Calculated properties

At the r²SCAN level, TiCrRu2Ir4 (space group P4/mmm, No. 123) (remark: doubtful: the cells may be in different spin or electronic states, so their differences needn't come from the stated change) shows an energy of mixing ΔE_mix (reference states: TiCrIr6 and TiCrRu6, both in space group P4/mmm) of -15.48 meV/atom.